When SiH2N(CH3)2 adsorbed on the Si-terminated TiSi(210) surface (b < c < a) is calculated with r²SCAN+rVV10//rev-vdW-DF2 (remark: the same calculation in rev-vdW-DF2 missed its lab check), the ΔEf [CH4(g)/NH3(g)/SiH4(g)/H2(g) reference] is 0.15 eV. When antipolar orthorhombic (Pbca) HfO2 with Al on 6.25% of the cation sites and Ta on 6.25% of the cation sites (stress-free, one quasi-random Hf28Al2Ta2O64 cell) is calculated with r²SCAN+rVV10, the effective CN of Al is 5.4, the mean bond length at Al sites is 1.976 angstrom, the effective CN of Hf is 6.8, the mean bond length at Hf sites is 2.130 angstrom, the effective CN of Ta is 6.7 and the mean bond length at Ta sites is 2.045 angstrom. We ran transition-state theory on r²SCAN+rVV10 on Mo(CO)6 adsorbed on a full inhibitor layer of bis(dimethylamino)dimethylsilane (bound by SiMe2(NMe2)2 + H* → SiC4H12N* + C2H7N; 2.1 per nm²) on a-SiO2 (4.1 OH/nm²) (1.45 nm² cell, gas at 10 Pa) (remark: not checked against measurements; one patch of a glass that a learned potential made; the slab has a lower form; with estimated vibrations) and found that its log10(θ) at adsorption-desorption equilibrium for the intact molecule, 250 °C, reactions ignored is -8.1. We ran scalar-relativistic PBE0 on the Mo + Ba system (two neutral atoms in free space) (lowest electronic state found, head-on collision, by centre-of-mass energy) (remark: not checked against measurements) and found that its apsis of the collision at 1000 eV is 0.713 angstrom and its apsis of the collision at 3000 eV is 0.513 angstrom. When an O atom (bonded to 2 In and 1 Zn; 3.60 Å from the defect) at an O vacancy (charge +2; the missing O was bonded to 3 In and 1 Ga; nearest metals Ga at 2.2 Å, In at 2.2 Å, In at 2.3 Å, In at 2.6 Å and Ga at 3.4 Å) in amorphous InGaZnO4 is calculated with r2SCAN (remark: such values missed their lab check; a learned potential made the glass), the ¹⁷O quadrupole coupling constant (C_Q) is 3.80 MHz and the asymmetry ηQ of the quadrupole coupling tensor is 0.35. We ran transition-state theory on PBE0-D3(BJ) with Lindemann falloff on the gas-phase reaction Rh(cod)Cp → Rh(cyclo[CH2CH2CHCHCH2CHCHCH]) + CpH (cod: 1,5-cyclooctadiene) (remark: the same calculation in ωB97M-V missed its lab check on main-group rates; the saddle lies below the separated products; a ground state's spin is unsure) and found that its log10(k/s⁻¹) at 300 °C and 100 Pa N2 is -17.2. When an O atom (bonded to 2 In and 1 Ga at 1.95 to 2.27 Å) in amorphous indium-gallium oxide (1:2 In:Ga) (defect-free, quenched sample 1) is calculated with r²SCAN with semicore states (remark: such values missed their lab check; a learned potential made the glass), the ¹⁷O quadrupole coupling constant (C_Q) is 5.23 MHz. When P42/nmc tetragonal ZrO2, Mg on 6.25% of cation sites, compensating O vacancies on 3.12% of O sites (clamped to the polar phase's (001) plane at 0% biaxial strain, in its own lowest orientation, one quasi-random Zr30Mg2O62 cell) is calculated with r²SCAN+rVV10 (remark: the tetragonal cell is distorted, and is tetragonal only on average), the mass density is 5.823 g/cc and the effective polar phonon frequency is 235 cm^-1.